Computed values

Q: What does SevenNet-l3i5+D3(BJ) (machine-learned potential) give for LaAuSO2 [P21]?
A: The maximum zone-centre phonon frequency ω_max of the modelled cell is 557.6 cm-1 and the ΔE_mix vs. P21/m LaAuO₃ and P21/m LaAuS₃ is 195.1 meV per atom.

Q: What does GGA-PBEsol give for Mg₂SeS [Pmc2₁, #26]?
A: The maximum zone-centre phonon frequency ω_max of the modelled cell is 340.2 cm-1 and the ΔE_mix vs. P63mc MgSe and P63mc MgS is 4.051 meV per atom.

Task: estimate the r²SCAN result for HfZrO₄ (HZO) [Pc, #7].
Answer: maximum zone-centre phonon frequency ω_max of the modelled cell 733.6 cm-1 and ΔE_mix vs. Pca21 HfO₂ and Pca21 ZrO₂ 0.166 meV per atom

Q: What does r2SCAN+D3(BJ)-ATM give for SbNbO4 [I41/a]?
A: The maximum zone-centre phonon frequency ω_max of the modelled cell is 765.0 cm-1.

Q: What does vdW-DF-C09 give for Mg₄STe₂Se [Pm, #6]?
A: The maximum zone-centre phonon frequency ω_max of the modelled cell is 327.6 cm-1.

Task: estimate the r2SCAN+D3(BJ) result for Li₂H₆S₃O [Cm, #8].
Answer: maximum zone-centre phonon frequency ω_max of the modelled cell 3804 cm-1

Q: What does HSE give for RbCd2BO3Cl2 [R32]?
A: The maximum zone-centre phonon frequency ω_max of the modelled cell is 1261 cm-1.

Task: estimate the PET-OMat-S (machine-learned potential) result for ZrPdLi [Fmm2, #42].
Answer: maximum zone-centre phonon frequency ω_max of the modelled cell 447.6 cm-1

Task: estimate the r²SCAN result for zinc blende magnesium selenide.
Answer: maximum zone-centre phonon frequency ω_max of the modelled cell 323.0 cm-1

Task: estimate the r²SCAN result for MgZn₂SSeTe [P1, #1].
Answer: maximum zone-centre phonon frequency ω_max of the modelled cell 344.4 cm-1 and ΔE_mix vs. Cm Zn₃SSeTe and Cm Mg₃SSeTe 19.97 meV per atom

Task: estimate the r²SCAN result for RbK₃SeSO₆ [P3m1, #156].
Answer: maximum zone-centre phonon frequency ω_max of the modelled cell 962.7 cm-1

Task: estimate the GGA-PBEsol result for MgHgZnTe₃ [P2, #3].
Answer: maximum zone-centre phonon frequency ω_max of the modelled cell 265.4 cm-1

Q: What does r²SCAN give for MgAg2SiSe4 [I-42m]?
A: The maximum zone-centre phonon frequency ω_max of the modelled cell is 411.3 cm-1.

Q: What does PET-OMat-S (machine-learned potential) give for ScCuSi [Cmcm, #63]?
A: The maximum zone-centre phonon frequency ω_max of the modelled cell is 362.8 cm-1.

Q: What does PBE0+SOC give for CuGaSeS [I2₁2₁2₁, #24]?
A: The maximum zone-centre phonon frequency ω_max of the modelled cell is 342.8 cm-1.

Task: estimate the r²SCAN result for HgSiSe [Pmn2₁, #31].
Answer: maximum zone-centre phonon frequency ω_max of the modelled cell 308.9 cm-1

Task: estimate the r2SCAN+D3(BJ) result for Cs₂KNaOI₂ [Immm, #71].
Answer: maximum zone-centre phonon frequency ω_max of the modelled cell 275.0 cm-1

Q: What does PET-OMat-S (machine-learned potential) give for Li₂Ba₂ZrSe₄S [Cm, #8]?
A: The maximum zone-centre phonon frequency ω_max of the modelled cell is 386.7 cm-1 and the ΔE_mix vs. C2/m Li₂Ba₂ZrS₅ and C2/m Li₂Ba₂ZrSe₅ is 7.807 meV per atom.

Task: estimate the GGA-PBEsol result for Ba₂TeO [P4/mmm, #123].
Answer: maximum zone-centre phonon frequency ω_max of the modelled cell 168.3 cm-1

Q: What does GGA-PBEsol give for K₂IClF₂ [I4mm, #107]?
A: The maximum zone-centre phonon frequency ω_max of the modelled cell is 335.1 cm-1.

Q: What does PET-OMat-S (machine-learned potential) give for Y₃Hg₂In [P4/mmm, #123]?
A: The maximum zone-centre phonon frequency ω_max of the modelled cell is 168.8 cm-1.

Task: estimate the HSE result for PdPt₂Cu [P4/mmm, #123].
Answer: maximum zone-centre phonon frequency ω_max of the modelled cell 238.0 cm-1

Q: What does LDA give for rock-salt YAs [Fm-3m]?
A: The maximum zone-centre phonon frequency ω_max of the modelled cell is 208.8 cm-1.

Q: What does SevenNet-0+D3(BJ) (machine-learned potential) give for SrZn₂Cl₆ [C2/m, #12]?
A: The maximum zone-centre phonon frequency ω_max of the modelled cell is 335.2 cm-1.